DFT results

Task: estimate the r²SCAN result for neutral C at an interstitial site in tetragonal Mg4 Sb1 Sn1 (#123) (relative to the pure elements, supercell of 48 atoms).
Answer: E_f 0.72 eV

Q: What does r²SCAN give for the neutral Pb vacancy (site 2 of 3) in rhombohedral Mg1 Pb3 S3 Se1 (#160) (relative to the pure elements, supercell of 32 atoms)?
A: The E_f is 2.33 eV.

Q: What does r²SCAN give for the neutral Al vacancy in hexagonal Al3 Ge2 Mn1 Y3 (#189) (relative to the pure elements, supercell of 27 atoms) (remark: not the ground state)?
A: The E_f is 1.71 eV.

Task: estimate the HSE result for neutral H at an interstitial site in cubic Nb3 W5 (#229) (Nb-rich limit, 32-atom supercell) (remark: doubtful: it includes the strain energy of another functional's geometry).
Answer: E_f -0.07 eV

Q: What does r2SCAN+D3(BJ) give for a neutral S vacancy (site 1 of 4) in Sn3PtS4Se4 (Pm) (24-atom cell, from the pure elements)?
A: The E_f is 1.83 eV.

Q: What does AM05 give for a neutral In vacancy (site 2 of 2) in Sc3In2Al3N8 (P3m1) (48-atom cell, from the pure elements) (remark: doubtful: it includes the strain energy of another functional's geometry)?
A: The E_f is 6.40 eV.

Task: estimate the GGA-PBEsol result for a neutral Rb vacancy (8-fold site) in Rb3PtH5 (P4/mbm) (36-atom cell, from the pure elements).
Answer: E_f 3.09 eV

Task: estimate the r2SCAN+rVV10 result for the neutral S vacancy in trigonal Cd2 Pb1 S1 Te2 (#156) (relative to the pure elements, supercell of 24 atoms) (remark: doubtful: it relaxed to a cell whose proportions differ from the given one's by over 8%).
Answer: E_f 2.08 eV